Within rev-vdW-DF2, the elementary step CF₃* + * → CF₂* + F* on W(110) (remark: further bonds break past the saddle) is found to have a F-C distance in the transition state (breaking bond) of 1.59 Å, a magnitude of the transition state's imaginary frequency (rigid slab) of 27 cm-1, a net Bader charge on the adsorbate in the transition state of -0.70 e and a zero-point correction to the forward barrier of -0.01 eV.